LaPdNH2 in P4/mmm | r²SCAN | ΔHf: -0.7 eV per atom
cubic Pd-Bi compound PdBi2 in Fm-3m | r²SCAN | ΔHf: -0.2 eV per atom
monoclinic lanthanum copper selenide (LaCuSe2) in P21/c | r²SCAN | ΔHf: -1.5 eV per atom
orthorhombic barium cadmium oxide (BaCdO2) in Pnma | r²SCAN | ΔHf: -2.1 eV per atom
Fe2CoGe in F-43m | r²SCAN | ΔHf: -0.1 eV per atom
triclinic copper tantalum niobium oxide (Cu13Ta3Nb9O36) in P1 | r²SCAN | ΔHf: -2.1 eV per atom
Sc5PbB8Bi in P3m1 | r2SCAN+rVV10 | ΔHf: -0.8 eV per atom
monoclinic lead lanthanum tin telluride (Pb4La2SnTe9) in C2/m | r2SCAN+rVV10 | ΔHf: -0.8 eV per atom